Calculated properties

* tetragonal intermetallic Ba$_{2}$SrCaRh (space group #123): DFT (r2SCAN) magnetisation 0.037 T, spin polarisation at Fermi level -24 %
* monoclinic C$_{18}$H$_{8}$Cl$_{2}$CuI$_{2}$N$_{2}$O$_{2}$ (space group #14): r2SCAN+rVV10 magnetisation 0.026 T
* Na3Ce2NpTe6 (space group C2/m): r2SCAN+rVV10 magnetisation 0.18 T
* monoclinic PuVO$_{5}$ (plutonium vanadium oxide) (space group #15): r2SCAN+U magnetisation 0.31 T
* trigonal CoU$_{2}$O$_{6}$ (cobalt uranium oxide) (space group #150): r2SCAN+U magnetisation 0.096 T
* monoclinic Tl$_{2}$Ni(SO$_{4}$)$_{2}$·6H$_{2}$O (space group #14): r2SCAN+U magnetisation 0.070 T
* orthorhombic Ba1 S2 Se1 V1 (space group #38): DFT (r2SCAN) magnetisation 0.10 T, spin polarisation at Fermi level 88 %
* monoclinic Al3 Ca2 O13 Si3 (space group #11): DFT (r2SCAN) magnetisation 0.052 T
* Sc2NiAl3 (space group P63/mmc): DFT (r2SCAN) magnetisation 0.11 T, spin polarisation at Fermi level 34 %
* triclinic C$_{26}$H$_{36}$CoN$_{2}$O$_{14}$ (space group #2): r2SCAN+rVV10 magnetisation 0.052 T
* Na3CrZr2S6 (space group C2/m): DFT (r2SCAN) magnetisation 0.15 T, spin polarisation at Fermi level -84 %
* orthorhombic Sc$_{3}$Co$_{2}$Si$_{2}$ (scandium cobalt silicide) (space group #57): DFT (r2SCAN) magnetisation 0.034 T, spin polarisation at Fermi level -4 %
* tetragonal Cu$_{2}$MgAlSe$_{4}$ (copper magnesium aluminum selenide) (space group #121): DFT (r2SCAN) magnetisation 0.037 T, spin polarisation at Fermi level -30 %
* cubic intermetallic Fe$_{3}$Zn (space group #221): DFT (r2SCAN) magnetisation 1.88 T, spin polarisation at Fermi level -75 %
* tetragonal intermetallic ScTi$_{2}$V (space group #123): DFT (r2SCAN) magnetisation 0.018 T, spin polarisation at Fermi level 77 %
* monoclinic Gd1 Na9 S12 Si4 (space group #5): DFT (r2SCAN) magnetisation 0.15 T
* tetragonal MgFeCrO$_{4}$ (magnesium iron chromium oxide) (space group #91): r2SCAN+U magnetisation 0.32 T
* monoclinic Cl2 F6 Re1 (space group #7): r2SCAN+rVV10 magnetisation 0.073 T
* WFeRh2 (space group I4/mmm): DFT (r2SCAN) magnetisation 0.60 T, spin polarisation at Fermi level -27 %
* triclinic magnesium manganese(III) oxide (space group #1): r2SCAN+U magnetisation 0.85 T [observed: MgMn2O4 (phase not stated): saturation moment per atom 0.029 μB (4.2 K, approximate)]
* monoclinic Tl$_{3}$UNp$_{2}$S$_{6}$ (thallium uranium neptunium sulfide) (space group #12): r2SCAN+rVV10 magnetisation 0.39 T
* orthorhombic Y$_{3}$Ag$_{2}$Si$_{3}$ (yttrium silver silicide) (space group #63): DFT (r2SCAN) magnetisation 0.067 T, spin polarisation at Fermi level 21 %
* tetragonal CuMoF$_{6}$ (copper molybdenum fluoride) (space group #139): r2SCAN+U magnetisation 0.28 T
* tetragonal intermetallic NiRh$_{3}$Ga$_{2}$ (space group #123): DFT (r2SCAN) magnetisation 0.28 T, spin polarisation at Fermi level -62 %
* tetragonal Ca$_{2}$IrO$_{4}$ (calcium iridium oxide) (space group #142): DFT (r2SCAN) magnetisation 0.13 T, spin polarisation at Fermi level -81 %
* rhombohedral Ag1 Ce1 S1 Te1 (space group #166): r2SCAN+rVV10 magnetisation 0.11 T
* rhombohedral Sc$_{5}$C (scandium carbide) (space group #166): DFT (r2SCAN) magnetisation 0.21 T, spin polarisation at Fermi level 6 %
* KRuIO6 (space group P312): DFT (r2SCAN) magnetisation 0.17 T
* hexagonal Br1 Ce1 I1 (space group #194): r2SCAN+rVV10 magnetisation 0.001 T, spin polarisation at Fermi level -43 %
* TiFe3Co4 (space group Pmmm): DFT (r2SCAN) magnetisation 1.87 T, spin polarisation at Fermi level 4 %
* tetragonal Ni$_{12}$ZnGe$_{3}$ (nickel zinc germanide) (space group #123): DFT (r2SCAN) magnetisation 0.17 T, spin polarisation at Fermi level -67 %
* KBaUCl6 (space group P-31c): r2SCAN+U magnetisation 0.11 T